Computed values

1. Li2ScCuSb2 [P3m1], element: Sb: PBEsol, harmonic 1D u_rms (Sb, 298 K, PBEsol) 0.091 Å
2. ZrRuSb [No. 186], element: Sb: PBEsol, harmonic 1D u_rms (Sb, 298 K, PBEsol) 0.076 Å
3. hafnium diantimonide (HfSb2) [No. 140], element: Sb: PBEsol, harmonic 1D u_rms (Sb, 298 K, PBEsol) 0.080 Å
4. TiTcRuSb [No. 129], element: Sb: PBEsol, harmonic 1D u_rms (Sb, 298 K, PBEsol) 0.056 Å